Compound	Symmetry	System	Method	Result
AlGaZnS4	I-4	-1.2% equibiaxial strain in (001)	r²SCAN	lattice constant a 5.239 Å; lattice constant c 10.50 Å; density 3.345 g/cm³; mean distance to the nearest neighbour 2.271 Å; shortest distance from Zn to its first shell of neighbours 2.333 Å; longest distance from Zn to its first shell of neighbours 2.333 Å
CoCaF6	R-3m	lattice fixed to that of BaCoF6	GGA-PBEsol	net moment 0.1 μB per atom
C7H5F2NO	P2_1	under 4 GPa	DD-r²SCANH	calculated smallest direct gap 6.143 eV
TiHf4S5Se5	P3m1	biaxially strained by +2% in the (0001) plane, cell otherwise fixed	rVV10	energy relative to the unstrained cell 8.461 meV/atom; mean in-plane stress, positive in tension 2.758 GPa
ordered Sc0.2Al0.8N	Immm	-	MACE-MPA-0 (machine-learned potential)	bulk modulus 219 GPa
LaIrPb2	Cmcm	-	HSE	density of states within about 0.2 eV of the Fermi level 0.392 states/eV per atom
Bi2Cu3KRb2	R-3m	-	PBEsol+D3(BJ)	hole mass (harmonic mean over directions) 0.645 m_e
GaZnGd	P6_3/mmc	-	SevenNet-l3i5 (machine-learned potential)	volume 21 Å³ per atom